Calculated properties

compound	symmetry	case	method	remark	result
silicon-I	-	pair made of N on a lattice site and O in an interstitial position (N_Si–Oᵢ), N↑ − N↓ equivalent to 1 μB at q = 0 and 0 μB at q = -1	DD-r2SCAN	such values missed their lab check	emission linewidth at 0 K for hole capture by the -1 charge state 0.20 eV
the gas-phase protolysis WO(OH)2Cl2 + H2O → WO(OH)3Cl + HCl	-	-	PBE0-D3(BJ)//ωB97X-D3(BJ)	the same calculation in ωB97M-V missed its lab check on activation energies; the saddle lies below the separated products	298 K activation enthalpy for the singlet channel measured from the separated-reactant asymptote -1.4 kJ/mol
interstitial H in amorphous In2O3 (in cells of 150 atoms)	-	-	HSE06	a learned potential made the glass; not checked against measurements; the RPA puts such levels lower in energy; some of its traps are shallow in r2SCAN, and may ionise in a larger cell	standard deviation over samples of the +1/-1 occupancy level, each charge at its most stable site 0.27 eV
In-Ga-O in the amorphous phase (In:Ga at. ratio 3:1)	-	In atom (bonded to 5 O at 2.01 to 2.24 Å), defect-free, melt-quenched sample 7	LAK on r2SCAN geometries	such values missed their lab check, which had only other elements; a learned potential made the glass; the sign means little, as η is near 1	indium-115 quadrupolar coupling C_Q 262 MHz
tungstenite (tungsten disulfide)	P6₃/mmc	N dopant on a S site (NS), N↑ − N↓ equivalent to 1 μB at q = 0 and 0 μB at q = -1	HSE06	such values missed their lab check	E_rel (q = 0, from the q = -1 geometry) 0.02 eV; S (q = 0, from the q = -1 geometry) 0.80; effective vibrational energy ħΩ of the charge 0 state along the 0/-1 configuration coordinate 24 meV; E_rel (q = -1, from the q = 0 geometry) 0.02 eV; S (q = -1, from the q = 0 geometry) 0.84; effective vibrational energy ħΩ of the charge -1 state along the 0/-1 configuration coordinate 25 meV
aqueous reaction with reactants H₂O and GeF(OH)₂(GeH₃) and products GeH₄ and GeF(OH)₃	-	undissociated solutes at 1 mol L⁻¹ in pure water, no explicit solvent molecules	LC-ωPBE-D3(BJ)/SMD//B3LYP-D4	checked against only a few measurements	free-energy change ΔG from reactants to products at 25 °C -0.4 kJ/mol
nitrided SiO2 on the polar faces of 4H-SiC	-	O atom (bonded to 1 C at 1.43 Å and 1 Si at 1.62 Å with an angle of 137°; 2.6 Å from the defect's centre; 0.6 Å into the amorphous SiO2 from the interface at the C face (000-1) of 4H-SiC) at interstitial H (charge +1; 0.1 Å into the amorphous SiO2 from the interface at the C face (000-1) of 4H-SiC) in a stack	HSE06 ΔSCF	atoms' shifts narrowly missed their lab check; one small model of the interface	O 1s binding energy shift relative to the average inside the defect-free amorphous SiO₂ 0.27 eV
bare amorphous InGaZnO4	-	etch step *GaF + HF(g) → *GaF-F + H (on 1 O), where F is shared with In (HF splitting its H-F bond; once the site has reacted with 1 HF), at a site with one Ga that starts bonded to O at 1.87, O at 1.89, O at 1.90, O at 1.94 and F at 2.20 Å, 1.16 nm² cell	r2SCAN+rVV10	one patch of a glass that a learned potential made; the product is barely a minimum; the reference surface relaxed to a lower form	Δμz per cell (surface with adsorbed products − initial surface, z pointing out of the surface) -0.22 e Å
aqueous reaction with reactants H₂O and Si(OH)₃(SiF₃) and products SiHF₃ and Si(OH)₄	-	undissociated solutes at 1 mol L⁻¹ in pure water, no explicit solvent molecules	DLPNO-CCSD(T)/CBS//B3LYP-D4 plus ωB97M-V/SMD solvation	checked against only a few measurements	free-energy change ΔG from reactants to products at 25 °C -138.6 kJ/mol
RC for the gas-phase protolysis NiCl₂ + HN(CH₃)₂ → Ni(N(CH₃)₂)Cl + HCl	-	2S+1 = 3	r2SCAN-D4//ωB97X-D3(BJ)	not checked against measurements	enthalpy at 298 K with respect to the infinitely separated reactants -143.9 kJ/mol
hafnium silicate	I4₁/amd	Ni dopant on a Hf site (NiHf), N↑ − N↓ equivalent to 3 μB at q = +1 and 2 μB at q = 0	r2SCAN + one-dimensional multiphonon theory with HSE06 coupling	the spin is unsure; from an extrapolated curve; such values missed their lab check badly, and real capture can be far faster	σp(T = 300 K) for direct multiphonon capture of a hole at a defect of charge 0 3.4e-16 cm²
Pd at the coincidence interface of Mo(110) with TiN(001)	-	most stable interstitial site, one solute atom per 0.84 nm², matched at 12:10 surface cells, rotated by 26.2°, TiN strained by -1.9% and -4.1%	r2SCAN	not checked against measurements; an idealized interface, with no sites tried inside the TiN	E_seg vs. substitutional solute in bulk Mo (E_seg < 0: segregation favored) -0.82 eV
S-substituted AlAs (F-43m, 3.12% S occupancy on the As site, 6.8×10²⁰ cm⁻³)	-	periodic neutral impurities, r2SCAN lattice of the undoped host	r2SCAN	the same calculation in HSE06 missed its lab check	change in optical m* on switching on spin-orbit coupling for the pristine host in the rigid-band approximation (RBA) at the same n-type carrier density 0.0 %
beta-Ga2O3	C2/m	Ge on Ga's site next to N on O's site, charge +1, spin 1/2, on the Ga site with 4 O at a mean 1.84 Å and the O site with 3 Ga at a mean 1.87 Å, about C1 symmetry, nucleus: Ga with 5 O at 1.94 to 2.09 Å and 1 N at 2.01 Å, 2.01 Å from the atom with the most spin	HSE06	the isotropic part lacks core polarization	isotropic hf interaction constant a of ⁶⁹Ga -80.5 MHz; Ga-69 dipolar hyperfine constant A_dip (A∥ = A_iso + 2A_dip) -1.34 MHz
bare Ag(111)	-	ordered monolayer of the amine C10H6F17N (R-NH2 → RNH2*, R = 1H,1H,2H,2H-perfluorodecyl), 2.32 molecules per nm², 1 per cell	rev-vdW-DF2	-	number of gauche dihedrals in the tail chains 0 per cell; mean number of surface anchoring bonds 1 per molecule; N–Ag adsorption bond length (N of the molecule, Ag of the surface) 2.43 Å
shorted parallel-plate capacitor made of (0001)-oriented WZ Zn₀.₆₇Mg₀.₃₃O and (111)-oriented, carbon-terminated TaC electrodes	-	8 cation planes in the film, cation-ordered with zigzag chains of the minority species, lattice mismatch taken up by straining the rock-salt TaC, sharp-interface monodomain model	LDA on r2SCAN+rVV10 geometries	the same calculation in r2SCAN+rVV10 missed its lab check; a band edge is near the Fermi level in r2SCAN+rVV10, so carriers may spill into the film; includes any change in the interface's bonding	Φn(P away from electrode) − Φn(P toward electrode) -1.68 eV